Calculated properties

crystal & symmetry & system & functional & remark & result \\
\hline
initially clean TiN(100) in which N is replaced by 3 F, 1.4 per square nanometre & - & recoil ejection of TiF2 from the surface, kick along the outward normal to the group TiF2 as a whole with ligands that it shared with its neighbours, which has 4 Ti-N and 4 F-Ti bonds to the surface and whose Ti lies 1.79 Å below the highest atom, 0.71 nm² cell at 0 K & PBEsol on r2SCAN geometries & not checked against measurements & single-point removal energy of neutral TiF$_2$ with no geometry optimization 9.70 eV \\
Al(CH$_3$)$_2$Cl* dissociation to Al(CH$_3$)$_2$* and Cl* on the Al/Ni-terminated NiAl(110) surface at a preadsorbed PF$_3$ coverage of 3.2 nm⁻² & - & 0.94 nm² cell & harmonic transition-state theory on r2SCAN+rVV10//rev-vdW-DF2 & the same calculation in rev-vdW-DF2 missed its lab check on clean surfaces' barriers; no saddle was found on the path; may be too fast, as any rise to the separated fragments isn't counted & decadic logarithm of the reactive sticking coefficient at 300 °C in the absence of blocking by the layer 0.0 \\
rhombohedral YOF & R$\bar{3}$m, No. 166 & Ni$_\text{Y}$ center & r2SCAN with HSE06 band edges & less sure for a partly filled d or f shell; the carriers may be the host's own; a charge may not be stable; the host's gap may be too narrow; this method missed its lab check & (0/2+) charge transition level above the VBM 0.96 eV; (0/2+) charge transition level below the CBM 5.68 eV \\
SiH3N(CH3)2 adsorbed on Si-terminated C54-TiSi2(111) precovered with 3.9 (Cp) per nm² & - & 1.82 nm² cell & r2SCAN+rVV10//rev-vdW-DF2 & the same calculation in rev-vdW-DF2 missed its lab check on clean surfaces; it may split as it lands; the layer has a lower arrangement that the search missed & E$_{ads}$ (negative if bound) -0.43 eV \\
hydroxylated bixbyite Y$_2$O$_3$(111) slab carrying 3.1 bridge-bonded OH per nm² & - & band of the Y-O stretch of O bonded to Mo and Y (mixed with the Mo-Cl stretch of Cl bonded to Mo; one mode per cell) at the reacting site after the step O-H* + MoO2Cl2 → O-MoO2Cl* + HCl, 1.9 nm² cell & rev-vdW-DF2 & the product may have lower forms & mean bond distance of the stretching bonds 2.427 Å \\
heavily I-doped In$_2$O$_3$ (Ia-3) with 2.08% substitution on the O sublattice (9.5×10²⁰ cm⁻³) & - & periodic array of neutral dopants, at the undoped r2SCAN lattice, no spin-orbit coupling & DFT-r2SCAN & not checked against measurements & number of conduction electrons per impurity atom 1 \\
Si(110) with adsorbed H covering the rest of the surface & - & band of the bend of SiH bonded to three Si (4 modes per cell) at the reacting site before the step Si2H5* → SiH* + SiH4(g) (at two bonded surface atoms (Si-Si2H5 and Si-H)), 1.3 nm² cell & r2SCAN+rVV10 & not checked against measurements & absolute IR intensity A per cell (E-field perpendicular to the surface) 2.8 km/mol \\
In$_2$O$_3$ in the amorphous phase & - & O atom (bonded to 4 In; 2.68 Å from the defect) at an O vacancy (charge +2; the missing O was bonded to 4 In; nearest metals In at 2.4 Å, In at 2.4 Å, In at 2.4 Å, In at 2.5 Å and In at 3.1 Å) & HSE06 on r2SCAN geometries & such values missed their lab check; a learned potential made the glass & oxygen-17 quadrupolar coupling C_Q 1.90 MHz \\
H_Si in ZrSi$_2$(021) (Si-terminated, top-plane site) & - & axes c < a < b, H sits at the side of the vacancy, whose formation is included & rev-vdW-DF2 & - & height h of H above the top atoms of the bare surface 0.01 Å; off-site displacement of H 1.81 Å; d$_{min}$(H–Zr) 2.07 Å; Bader effective charge of H -0.54 e; largest atomic displacement in the host lattice 0.19 Å \\
As dangling bond (backed by one Al, one Ga and one In) near the interface of Al$_2$O$_3$ on As-terminated In$_{0.5}$Ga$_{0.5}$As(001) & - & 1.0 Å into the In0.5Ga0.5As from interface 2, the lower As-terminated (001) face of In0.5Ga0.5As against Al2O3, total charge 0, reaction: As• + H2S → As-SH + H & DFT-r2SCAN & one path at one site in one model; the released atom ends up bonded, not free; an end point may not be fully relaxed; the path dips below its start; the path dips below its end; not checked against measurements & energy of the final state relative to the initial state 0.00 eV \\
α-cristobalite SiO2(101) with 4.9 single silanols per nm² & - & reaction Y-O-H* + AlMe3 → Y-O-AlMe2* + CH4 (next cycle's ligand exchange; following O-H* + YCp3 → O-Y(C5H5)2* + CpH and then O-Y(C5H5)2* + H2O → O-Y(C5H5)(OH)* + CpH and then O-Y(C5H5)(OH)* + H2O → O-Y(OH)2* + CpH; the grafted Y is bonded to three O and one OH of the surface), 1.63 nm² cell & r2SCAN+rVV10 & a surface group had already gained or lost an atom, unlike in the equation; the starting fragment isn't quite the equation's & ΔZPE (adsorbed reactants → transition state) -0.09 eV; zero-point energy correction to the transition-state energy relative to the separated reactants 0.00 eV; ΔZPE of adsorption prior to reaction 0.09 eV; ZPE contribution to ΔE$_{rxn}$ (separated products relative to separated reactants) 0.10 eV \\
AlCl3 adsorbed on Al-terminated RuAl(100) precovered with 2.5 Me-amd per nm² & - & 1.61 nm² cell, Me-amd: N,N'-dimethylacetamidinate & r2SCAN+rVV10//rev-vdW-DF2 & the same calculation in rev-vdW-DF2 missed its lab check on clean surfaces; the layer rearranges into a higher form than its reference, and a lower one may exist & E$_{ads}$ (negative if bound) -2.59 eV \\
layered hexagonal (held flat) GaN with Lu on 33.3% of the cation sites & - & clamped to the wurtzite phase's (0001) plane at +2% biaxial strain, one quasi-random Ga32Lu16N48 cell & r2SCAN+rVV10 & - & ECN of Ga 3.3; mean bond length of gallium atoms 1.927 Å; ECN of Lu 4.4; mean bond length of lutetium atoms 2.177 Å; ECN of N 3.3; mean bond length of nitrogen atoms 1.984 Å \\
cassiterite (SnO$_2$) & - & (N$_\text{O}$ + Zn$_\text{Sn}$) complex, charge 0, spin 1/2, about C1 symmetry, nucleus: Sn with 6 O at 2.00 to 2.09 Å, 4.67 Å from the atom with the most spin & DFT-HSE06 & the isotropic part lacks core polarization & isotropic ¹¹⁹Sn hyperfine coupling constant A$_{iso}$ 17.0 MHz; axial component b of the tin-119 hyperfine tensor (A∥ = A$_{iso}$ + 2b) -0.31 MHz \\
amorphous Ga-Zn oxide (Ga:Zn = 5:1) & - & O atom (bonded to 2 Ga and 2 Zn; 3.38 Å from the defect) at interstitial H (charge +1; as a hydroxyl; nearest metals Ga at 2.4 Å, Ga at 2.4 Å, Ga at 2.6 Å, Zn at 2.7 Å and Zn at 3.1 Å) & LAK on r2SCAN geometries & such values missed their lab check; a learned potential made the glass & oxygen-17 quadrupolar coupling C_Q 2.84 MHz \\
zinc-blende ZnS & - & Zr$_\text{Zn}$ center & DD-RSH-CAM & - & max. stable charge state q 2 e; q$_{min}$ (lowest stable charge state) 0.00 e \\
Ru(cymene)(tmm) adsorbed on Ru(0001) precovered with 1.9 tmm per nm² & - & 1.59 nm² cell, cymene: p-cymene, tmm: trimethylenemethane & r2SCAN+rVV10//rev-vdW-DF2 & the same calculation in rev-vdW-DF2 missed its lab check on clean surfaces; it binds differently on the clean surface & ΔΔE_ads vs. clean surface (positive = weaker binding) 1.10 eV \\
WSe$_2$ & - & PKA on the W sublattice, 2H polytype, bonded to 6 Se, 150-atom cell at 0 K, at r2SCAN+rVV10's lattice, kicked along [1 -0.71 -0.29 -0.73], 24° from pointing at a bonded neighbour, on a line that passes 1.0 Å from the Se atom 2.3 Å ahead, one trajectory after a recoil of 27.1 eV & r2SCAN molecular dynamics & - & ΔE$_{pot}$ at 1062.2 fs (relative to the pristine crystal) 12.70 eV \\
β-Si$_3$N$_4$(0001) surface with 6.0 NH$_2$/nm² and 6.0 NH/nm² & - & reaction N-H* + SiH2(NMe2)2 → N-SiH2(NMe2)* + HNMe2 (first ligand exchange), 1.50 nm² cell & transition-state theory on HSE06-D3(BJ)//r2SCAN+rVV10 & r2SCAN+rVV10 missed its lab check on barriers; a higher saddle may lie on the way & log_10 k(100 °C) for barrier crossing by the adsorbed reactant (k in s⁻¹) -2.8; log_10 k(200 °C) for barrier crossing by the adsorbed reactant (k in s⁻¹) 0.2; log_10 k(300 °C) for barrier crossing by the adsorbed reactant (k in s⁻¹) 2.1; log_10 k(400 °C) for barrier crossing by the adsorbed reactant (k in s⁻¹) 3.4 \\
w-AlN & - & (Y$_\text{Al}$ + Vac$_\text{Al}$) complex, charge -3, atom: N with 3 Al at 1.77 to 2.13 Å and 1 Y at 2.08 Å, 2.1 Å from the defect & r2SCAN ΔSCF & such values missed their lab check & N 1s core-electron binding energy shift (ΔCEBE) relative to the pristine lattice -2.97 eV; N 1s initial-state CLS vs. defect-free bulk -2.84 eV; final-state contribution to the N 1s core-level shift relative to the perfect crystal -0.13 eV \\
α-Al2O3 & R-3c & Hf on Al's site next to Zr on Al's site, charge -1, spin 1/2, about C1 symmetry, nucleus: Al with 6 O at 1.74 to 2.06 Å, 3.33 Å from the atom with the most spin, mean of 2 alike & DD-PBE0 on HSE06 geometries & the isotropic part lacks core polarization & ²⁷Al Fermi contact coupling A$_{iso}$ 18.2 MHz; axial part b of the aluminum-27 hyperfine interaction (A∥ = A$_{iso}$ + 2b) 1.09 MHz \\
reaction Cu(P(CH3)3)Cp(g) + 5/18 Al(C2H5)3(g) → Cu(s) + 5/18 Al(C2H5)2Cp(g) + 5/6 CpH(g) + P(CH3)3(g) & - & - & RPBE//rev-vdW-DF2 & this method missed its lab check, putting depositions too far uphill & ΔE$_{elec}$ of reaction -0.12 eV; reaction free energy at 200 °C with each gas at 1 bar -0.66 eV; reaction free energy at 300 °C with each gas at 1 bar -0.75 eV; reaction free energy at 400 °C with each gas at 1 bar -0.85 eV \\
surface reaction CH$_2$CH* → CH$_2$C* + H* on aluminum-terminated D023-ZrAl$_3$(110) & - & - & rev-vdW-DF2 & not checked against measurements & energy change of the surface reaction, each species adsorbed on its own 0.07 eV \\
monoclinic ZrO$_2$ & - & (Ca$_\text{Zr}$ + Vac$_\text{O}$) complex, charge -1, spin 1/2, on the O site with 3 Zr at a mean 2.09 Å, about C1 symmetry, nucleus: Zr with 6 O at 2.04 to 2.26 Å, with the most spin & PBEsol on HSE06 geometries & hardly checked against measurements for such a metal; much of the isotropic part may be the PAW potential's error; the isotropic part is numerically unsure by about 3 MHz; the orbital term is left out, and may be large; the isotropic part lacks core polarization & isotropic ⁹¹Zr HFCC -96.6 MHz \\
Si dangling bond (backed by three N) with the Si replaced by As, near the interface of Si$_3$N$_4$ on the polar faces of GaN & - & 1.0 Å into the amorphous Si3N4 from interface 2, the N face, (000-1), of GaN against Si3N4 & DFT-HSE06 & one site in one model; not checked against measurements & passivation reaction energy (negative if exothermic) exchanging atoms with grey As and Si (Fermi level at mid-gap of GaN) 2.56 eV \\
Ag & Fm-3m & N migration by the interstitial mechanism, at the highest saddle for diffusion in three dimensions, N next to 4 Ag & DFT-r2SCAN & - & d$_{min}$(N-Ag) 2.06 Å; d(N–nearest ideal Ag site) 1.69 Å; nitrogen hopping distance 1.77 Å \\
rutile GeO$_2$ & - & Nb$_\text{Ge}$ center, net spin 0 μB at charge +1 and 1 μB at charge 0 & HISS & such values missed their lab check & photoluminescence linewidth at 0 K for recombination of a conduction-band electron with the defect in charge state +1 0.61 eV; spectral width of the emission at T = 0 K (h⁺ capture, initial q = 0) 0.61 eV \\
splitting of surface-bound H$_2$O$_2$ into 2 surface-bound OH fragments on molybdenum(110) with a pre-existing oxygen coverage of 10.7 atoms per nm² & - & 1.12 nm² cell & rev-vdW-DF2 & this method missed its lab check on clean surfaces' barriers; the layer has a lower arrangement that the search missed; no saddle, as the path falls straight to the products; the top lies below the separated reactants or products & highest energy on the proposed pathway, referenced to products adsorbed on separate slabs 5.13 eV \\
monoclinic BiSbTe$_3$ & P2/m, No. 10 & B$_\text{i}$ center, an ordered alloy & DFT-HSE06 & - & r$_{min}$(B–Sb), charge state q = +3 2.25 Å; r$_{min}$(B–Te), charge state q = +1 2.28 Å \\
reaction Al(EtCp)(CH3)* → Al(CH3)* + (EtCp)* on Al/Ir-terminated IrAl(110) & - & - & harmonic transition-state theory on rev-vdW-DF2 & this method missed its lab check on barriers; an adsorbate's ring lies on the surface, and has nearly left its metal & log10 of the forward rate constant in s⁻¹ at 200 °C 9.8; log10 of the forward rate constant in s⁻¹ at 300 °C 10.3; log10 of the forward rate constant in s⁻¹ at 400 °C 10.7 \\
interstitial O in amorphous In-Ga-Zn-O with an In:Ga:Zn atomic ratio of 3:2:1 & - & at a site where it rests at charge 0 as a peroxide ion, with O bonded to In at 2.11 Å, In at 2.34 Å, In at 2.56 Å, and O bonded to In at 2.17 Å, In at 2.26 Å, In at 2.31 Å & DFT-HSE06 & a learned potential made the glass; not checked against measurements, and a related check on crystals missed; a single hole may be bound too weakly; one site in one model; includes a lasting rearrangement of the glass & (−/0) charge transition level below the CBM 0.72 eV \\
cubic diamond (C) & - & (Mg$_\text{C}$ + O$_\text{C}$) complex, charge +2, spin 1, about C3v symmetry, nucleus: O with 3 C at 1.58 Å and 1 Mg at 1.77 Å, part of the defect, 3.03 Å from the atom with the most spin & PBEsol on HSE06 geometries & - & ¹⁷O Fermi contact term 7.09 MHz; A$_{dip}$(¹⁷O) (A∥ = A$_{iso}$ + 2A_dip) 0.17 MHz; oxygen-17 quadrupole coupling constant (QCC) 11.5 MHz; Voronoi spin population of the atom 0.004 electrons \\